Computed values

Ge$_2$SiN$_4$ in Cc, under 16 GPa pressure; DFT-PBEsol; volume 10 Å³ per atom
NbWS2Te2 in P-6m2, -3.6% biaxial strain in the (0001) plane, other dimensions held; rev-vdW-DF2; density of states within about 0.2 eV of the Fermi level 0.575 states/eV per atom; energy relative to the unstrained cell 34.43 meV/atom; mean in-plane stress, positive in tension -7.716 GPa